First-principles data

Compound & System & Theory & CN_eff(As) & Mean bond length at As sites [Å] \\
\hline
rock salt Al0.75Sc0.25N with As on 2.08% of the anion sites & stress-free, one quasi-random Al36Sc12N47As cell & r2SCAN+rVV10 & 5.8 & 2.317 \\